Simulation summary

When randomly distributed substitutional Co on Ni sites in NiSi<sub>2</sub> (space group Fm-3m, cubic) (12.1 defects per 100 lattice sites, i.e. 36% of the Ni sublattice) is calculated with r2SCAN on PBEsol geometries, the rough proportion of the projected density of states (PDOS) at the Fermi energy due to nickel is 40 %, the rough proportion of the projected density of states (PDOS) at the Fermi energy due to silicon is 32 % and the rough proportion of the projected density of states (PDOS) at the Fermi energy due to cobalt is 29 %.